Crystal & Space group & Functional & Result & measured \\
\hline
In2S3 & I41/amd & HSE06 hybrid DFT & computed band gap with spin-orbit coupling 1.90 eV; density 4.51 g/cm³; energy above competing phases -40 meV/atom & band gap = 2.1 eV, density = 4.63 g/cm³ \\
Cs12Hg12InSb11Se36 & Cm & HSEsol & computed band gap with spin-orbit coupling 1.63 eV; density 6.04 g/cm³; energy above competing phases 40 meV/atom & - \\
Ca7CdGe16O40 & P1 & HSE06 hybrid DFT & computed band gap with spin-orbit coupling 4.46 eV; density 4.99 g/cm³; energy above competing phases 7 meV/atom & - \\
Pb15ZnZr16O48 & Imm2 & HSE06 hybrid DFT & computed band gap with spin-orbit coupling 3.74 eV; density 7.76 g/cm³ & - \\